Computed values

At the PBEsol level, an isolated sheet of HgGeSe$_2$ (remark: doubtful) shows an electron affinity of 5.40 eV.
At the rev-vdW-DF2 level, an isolated sheet of MoSe$_2$ (molybdenum(IV) selenide) (two monolayers stacked with a 180° twist, selenium above selenium) shows an electron affinity of 4.13 eV.